DFT results

Within DFT-PBEsol, Ir6RuHf in P4/mmm, #123 is found to have a DOS within ~0.2 eV of E_F of 0.793 states/eV per atom, a G_VRH of 202.4 GPa, a Young's modulus (Voigt–Reuss–Hill average) of 504.8 GPa, a C11 of 607.2 GPa, a C12 of 143.0 GPa and a C13 of 237.9 GPa.
Within r2SCAN+D3(BJ), GaS in P6_3/mmc, #194 (relaxed from the NiAs structure type) is found to have a DOS within ~0.2 eV of E_F of 0.267 states/eV per atom, an average band velocity magnitude at E_F of 8.753 10⁵ m/s and a total-energy difference E − E_R-3m of 365.9 meV/atom.
A15 Cr3Ge (-4.5% biaxial strain parallel to (111)) was studied in hybrid DFT (HSE06), where its DOS within ~0.2 eV of E_F equals 0.531 states/eV per atom, its E(ε) − E(0) equals 79.69 meV/atom and its average of the two in-plane principal stresses (tension taken as positive) equals -26.30 GPa.
CrBaF6 in R-3m, #166 (-1% biaxial strain parallel to (0001)) was studied in MVS, where its DOS within ~0.2 eV of E_F equals 0.837 states/eV per atom, its spin polarization ratio near the Fermi energy equals 100 % and its highest spin magnetic moment among all atomic sites equals 2.057 μB.
Al2Ru2La in I4/mmm, #139 (fixed LaRu2Ga2 cell) was studied in rMS-RPBEl, where its DOS within ~0.2 eV of E_F equals 0.575 states/eV per atom.
Within DFT (r2SCAN), PbSi3 in P3m1, #156 (fixed SnSi3 cell) is found to have a DOS within ~0.2 eV of E_F of 0.150 states/eV per atom and an average band velocity magnitude at E_F of 3.809 10⁵ m/s.
Sc2Mg3 in R-3m, #166 was studied in r2SCAN+SOC, where its DOS within ~0.2 eV of E_F equals 1.088 states/eV per atom.
Within hybrid DFT (HSE06), Pb4Si3C in P3m1 is found to have a DOS within ~0.2 eV of E_F of 0.162 states/eV per atom, a G_VRH of 31.55 GPa, a Young's modulus (Voigt–Reuss–Hill average) of 79.37 GPa, a C11 of 98.29 GPa, a C12 of 38.70 GPa and a C13 of 23.01 GPa.
Ag4Au3 in Immm, #71 (+1.2% uniaxial strain parallel to [010]) was studied in DFT (LDA), where its DOS within ~0.2 eV of E_F equals 0.244 states/eV per atom.
FeCo2Ga in Fm-3m (+1.6% biaxial strain in the (001) plane) was studied in DFT-PBEsol, where its DOS within ~0.2 eV of E_F equals 0.296 states/eV per atom, its average band velocity magnitude at E_F equals 5.750 10⁵ m/s, its spin polarization ratio near the Fermi energy equals 49.04 %, its highest spin magnetic moment among all atomic sites equals 2.775 μB, its E(ε) − E(0) equals 4.229 meV/atom and its average of the two in-plane principal stresses (tension taken as positive) equals 3.771 GPa.
Ni5Pd in Cmmm, #65 was studied in vdW-DF-C09, where its DOS within ~0.2 eV of E_F equals 1.679 states/eV per atom, its spin polarization ratio near the Fermi energy equals -80.44 % and its highest spin magnetic moment among all atomic sites equals 0.677 μB.
Within r2SCAN+rVV10+SOC, Pb2CdAs2 in R-3m, #166 is found to have a DOS within ~0.2 eV of E_F of 0.273 states/eV per atom.
CaIrMnSi2 in I-4m2 was studied in N12, where its DOS within ~0.2 eV of E_F equals 0.621 states/eV per atom, its spin polarization ratio near the Fermi energy equals -44.99 % and its highest spin magnetic moment among all atomic sites equals 2.185 μB.
In4Cu2Ni in R-3m, #166 (+3% biaxial strain parallel to (0001)) was studied in hybrid DFT (HSE06), where its DOS within ~0.2 eV of E_F equals 0.361 states/eV per atom and its average of the two in-plane principal stresses (tension taken as positive) equals 2.466 GPa.
Ti2VSiC4 in P3m1, #156 (-0.5% uniaxial strain parallel to [11-20]) was studied in DFT (r2SCAN), where its DOS within ~0.2 eV of E_F equals 0.321 states/eV per atom, its E(ε) − E(0) equals 0.221 meV/atom and its uniaxial stress (tension positive) equals -1.205 GPa.
ZrSc3As2 in P-4m2, #115 (fixed Sc3ZrSb2 cell) was studied in MS2, where its DOS within ~0.2 eV of E_F equals 0.802 states/eV per atom.